Crystal  Symmetry  System  Method  Remark  Result
ordered Hg0.2Zn0.8Te  R3m, no. 160  +3% axial strain in the [1-100] direction  DFT-PBEsol  -  energy relative to the unstrained cell 4.636 meV/atom; uniaxial stress, positive in tension 1.718 GPa
ordered Sn0.75Ge0.25S0.5Se1.5  P3m1, no. 156  (0001)-plane biaxial strain: -0.8%  rVV10  -  energy relative to the unstrained cell 1.094 meV/atom; mean in-plane stress, positive in tension -0.888 GPa
3R-MoS2  R3m  +3% uniaxial strain along [0001]  GFN1-xTB (tight binding)  doubtful: it relaxed to a cell whose proportions differ from the given one's by over 8%  energy relative to the unstrained cell 3.066 meV/atom; uniaxial stress, positive in tension 1.685 GPa
AlB2-type ScB2  P6/mmm  -0.8% biaxial strain in the (0001) plane  PET-OMat-S (machine-learned potential)  -  energy relative to the unstrained cell 2.197 meV/atom; mean in-plane stress, positive in tension -4.303 GPa
Sb2SO6  C2/c  -0.75% biaxial strain in the (010) plane  PET-MAD-S 1.6 (machine-learned potential)  -  energy relative to the unstrained cell 0.264 meV/atom; mean in-plane stress, positive in tension -0.398 GPa
In4Ga3P3As4  R3m  -3% uniaxial strain along [0001]  DFT-r2SCAN  -  energy relative to the unstrained cell 8.608 meV/atom; uniaxial stress, positive in tension -3.665 GPa
ordered CdS0.2Te0.8  R3m, no. 160  +0.8% axial strain in the [1-100] direction  DFT-r2SCAN  -  energy relative to the unstrained cell 0.267 meV/atom; uniaxial stress, positive in tension 0.325 GPa
rock-salt CdS  -  +4.5% axial strain in the [001] direction  DFT-PBEsol  -  energy relative to the unstrained cell 11.71 meV/atom; uniaxial stress, positive in tension 3.956 GPa
ordered Ga0.75Al0.25As0.5Sb0.5  Pmm2, no. 25  (100)-plane biaxial strain: -0.8%  DFT-r2SCAN  -  energy relative to the unstrained cell 1.417 meV/atom; mean in-plane stress, positive in tension -1.109 GPa
SrCa2As2  P-3m1, no. 164  +2.4% equibiaxial strain in (0001), other strain components zero  PET-OMat-S (machine-learned potential)  -  energy relative to the unstrained cell 10.30 meV/atom; mean in-plane stress, positive in tension 2.105 GPa
In6NP4As  R3, no. 146  +2% equibiaxial strain in (0001), other strain components zero  r²SCAN+rVV10  -  energy relative to the unstrained cell 10.15 meV/atom; mean in-plane stress, positive in tension 3.233 GPa
wurtzite-derived Mg2PN3  -  +1% axial strain in the [001] direction  MACE-MPA-0 (machine-learned potential)  -  energy relative to the unstrained cell 0.594 meV/atom; uniaxial stress, positive in tension 1.748 GPa
ordered MoS0.5SeTe0.5  Pm, no. 6  (001)-plane biaxial strain: +2%  rVV10  -  energy relative to the unstrained cell 9.673 meV/atom; mean in-plane stress, positive in tension 3.438 GPa
Pt3Al  Pm-3m, no. 221  (110)-plane biaxial strain: +0.8%  MEAM (force field)  -  energy relative to the unstrained cell 2.035 meV/atom; mean in-plane stress, positive in tension 2.802 GPa
K2HfH6  P-62m  +1% biaxial strain in the (0001) plane  PET-MAD-S 1.6 (machine-learned potential)  -  energy relative to the unstrained cell 0.711 meV/atom; mean in-plane stress, positive in tension 0.908 GPa
ordered In0.25Ga0.75P0.75As0.25  R3m, no. 160  (0001)-plane biaxial strain: -1%  DFT-r2SCAN  -  energy relative to the unstrained cell 2.424 meV/atom; mean in-plane stress, positive in tension -1.778 GPa
ordered In0.5Al0.5N  P3m1, no. 156  +1.5% axial strain in the [0001] direction  PET-MAD-S 1.6 (machine-learned potential)  -  energy relative to the unstrained cell 2.830 meV/atom; uniaxial stress, positive in tension 4.680 GPa
ZnSiN2  R-3m, no. 166  -0.5% axial strain in the [11-20] direction  DFT-r2SCAN  -  energy relative to the unstrained cell 0.334 meV/atom; uniaxial stress, positive in tension -2.412 GPa
AgAlO2  P63/mmc  -1.5% biaxial strain in the (11-20) plane  DFT-PBEsol  -  energy relative to the unstrained cell 6.885 meV/atom; mean in-plane stress, positive in tension -6.888 GPa
α-NaFeO2-type SrHfN2  R-3m, no. 166  (0001)-plane biaxial strain: +1%  DFT-PBEsol  -  energy relative to the unstrained cell 3.147 meV/atom; mean in-plane stress, positive in tension 3.728 GPa
β-CuCNS  P63mc, no. 186  (10-10)-plane biaxial strain: -0.5%  MACE-MPA-0 (machine-learned potential)  -  energy relative to the unstrained cell 0.320 meV/atom; mean in-plane stress, positive in tension -0.574 GPa
SrMg2N2  P-3m1, no. 164  (0001)-plane biaxial strain: +1%  AM05  -  energy relative to the unstrained cell 1.757 meV/atom; mean in-plane stress, positive in tension 2.063 GPa
cubic Sr2Si  Fm-3m  -1.6% biaxial strain in the (001) plane  DFT-r2SCAN  -  energy relative to the unstrained cell 4.944 meV/atom; mean in-plane stress, positive in tension -1.300 GPa
MgBe2SeS2  Cc, no. 9  -2.4% axial strain in the [001] direction  CHGNet 0.3.0+D3(BJ) (machine-learned potential)  -  energy relative to the unstrained cell 1.997 meV/atom; uniaxial stress, positive in tension -1.474 GPa
wurtzite BeO  P63mc  +0.75% biaxial strain in the (11-20) plane  DFT-r2SCAN  -  energy relative to the unstrained cell 1.014 meV/atom; mean in-plane stress, positive in tension 3.766 GPa
BaMn2Sb2  I4/mmm, no. 139  +3% axial strain in the [100] direction  DFT-HSE06  not the ground state; doubtful  energy relative to the unstrained cell 6.031 meV/atom; uniaxial stress, positive in tension 2.158 GPa
Ga4B2As3Sb3  P3m1, no. 156  +1.5% equibiaxial strain in (0001), other strain components zero  B1WC  -  energy relative to the unstrained cell 4.733 meV/atom; mean in-plane stress, positive in tension 2.347 GPa
VGe2  I4/mmm, no. 139  shear strain of +5.4% between the [001] and [110] directions  PET-MAD-S 1.6 (machine-learned potential)  -  energy relative to the unstrained cell 20.24 meV/atom; shear stress 8.118 GPa
NaCl-type CsF  -  +0.8% axial strain in the [001] direction  PET-OMAD-S (machine-learned potential)  -  energy relative to the unstrained cell 0.204 meV/atom; uniaxial stress, positive in tension 0.307 GPa
SrH2PbO2BrCl  Cm, no. 8  +3% axial strain in the [100] direction  DFT-r2SCAN  -  energy relative to the unstrained cell 1.727 meV/atom; uniaxial stress, positive in tension 0.963 GPa
Hf2SnSSe5  P3m1, no. 156  +1.6% axial strain in the [11-20] direction  rev-vdW-DF2  -  energy relative to the unstrained cell 2.139 meV/atom; uniaxial stress, positive in tension 1.666 GPa
HgO  P3221  +2.4% uniaxial strain along [0001]  r²SCAN+D4  -  energy relative to the unstrained cell 1.527 meV/atom; uniaxial stress, positive in tension 1.277 GPa